First-principles data

Task: estimate the DFT-LDA result for AlB$_5$N$_3$As$_3$ (Amm2).
Answer: mean density of states in a window of roughly ±0.4 eV centred on E$_F$ 0.217 states/eV per atom

Q: What does PBEsol+SOC give for VPtAl (P6$_3$/mmc) (antiferromagnetic order between adjacent (0001) planes)?
A: The mean density of states in a window of roughly ±0.4 eV centred on E$_F$ is 0.864 states/eV per atom, the maximum on-site orbital magnetic moment (absolute value) is 0.019 Bohr magnetons and the relative energy vs. FM start is -57.39 meV per V atom.

Task: estimate the optB88-vdW result for Mo3Pt12Al (P4/mmm).
Answer: mean density of states in a window of roughly ±0.4 eV centred on E$_F$ 0.953 states/eV per atom, spin polarization P close to the Fermi level 15.74 % and max. atomic spin moment m$_s$ 1.383 Bohr magnetons

Q: What does DFT (PBEsol) give for Fe3Si4 (C2/m) (no spin)?
A: The mean density of states in a window of roughly ±0.4 eV centred on E$_F$ is 0.881 states/eV per atom and the energy relative to the ferromagnetically initialized state is 0.78 meV per Fe atom.

Q: What does rVV10 give for Ir$_2$ZnAl (P4/mmm) (remark: doubtful)?
A: The mean density of states in a window of roughly ±0.4 eV centred on E$_F$ is 0.310 states/eV per atom.

Task: estimate the DFT (PBEsol) result for Y$_2$Au$_2$ZnHg$_2$ (P$\bar{1}$) (P$\bar{1}$-type order, 25% pairs of dissimilar atoms) (remark: doubtful: a label or description may not fit the structure that was computed).
Answer: mean density of states in a window of roughly ±0.4 eV centred on E$_F$ 0.507 states/eV per atom and configurational energy (Cm ordering taken as zero) 14.03 meV per atom

Task: estimate the MS0 result for NbWTa$_2$Te$_8$ (Pmm2).
Answer: mean density of states in a window of roughly ±0.4 eV centred on E$_F$ 0.599 states/eV per atom

Q: What does DFT (PBEsol) give for MnAg$_3$ (P4/mmm) (+2.4% [110]/[001] shear strain)?
A: The mean density of states in a window of roughly ±0.4 eV centred on E$_F$ is 0.586 states/eV per atom, the max. atomic spin moment m$_s$ is 4.020 Bohr magnetons, the strain energy per atom is 1.786 meV per atom and the shear stress τ is 1.432 GPa.

Q: What does DFT-LDA give for AgAuAl (Cmcm)?
A: The mean density of states in a window of roughly ±0.4 eV centred on E$_F$ is 0.242 states/eV per atom.

Task: estimate the r2SCAN meta-GGA result for Ge$_3$Si$_2$C (P3m1) (under 6 GPa).
Answer: mean density of states in a window of roughly ±0.4 eV centred on E$_F$ 0.116 states/eV per atom

Q: What does HSE03 give for Ba$_4$Sn$_3$Ge$_9$ (Cm)?
A: The mean density of states in a window of roughly ±0.4 eV centred on E$_F$ is 0.367 states/eV per atom.

Task: estimate the r2SCAN meta-GGA result for Ti$_5$Ni$_2$Si$_2$Ge$_2$ (P3m1).
Answer: mean density of states in a window of roughly ±0.4 eV centred on E$_F$ 0.874 states/eV per atom

Q: What does r2SCAN meta-GGA give for Pb9SnBi2 (P4/mmm) (on the lattice of In9SnBi2) (remark: doubtful: the k-mesh, or the interpolation on it, may be too coarse)?
A: The mean density of states in a window of roughly ±0.4 eV centred on E$_F$ is 0.439 states/eV per atom.

Task: estimate the HSE06 hybrid DFT result for HfZr$_6$In (Amm2).
Answer: mean density of states in a window of roughly ±0.4 eV centred on E$_F$ 0.939 states/eV per atom

Task: estimate the r2SCAN meta-GGA result for TiCoSi (Pnma) (-2.4% biaxial strain in the (001) plane, other dimensions held).
Answer: mean density of states in a window of roughly ±0.4 eV centred on E$_F$ 0.695 states/eV per atom and mean in-plane stress (negative in compression) -11.75 GPa

Q: What does rMGGAC give for Sn3Sb2Se6 (P-31m) (+2.25% shear strain between [11-20] and [0001]) (remark: doubtful: the run may have ended in a false, metastable or unconverged electronic or spin state)?
A: The mean density of states in a window of roughly ±0.4 eV centred on E$_F$ is 0.120 states/eV per atom.